{"compound": "Nd2Si2O7 (neodymium disilicate)", "space_group": "P2_1/c, monoclinic", "method": "r²SCAN", "electron effective mass [m₀]": 2.30}
{"compound": "NpSeF", "space_group": "P-6m2, hexagonal", "method": "r²SCAN", "electron effective mass [m₀]": 0.38}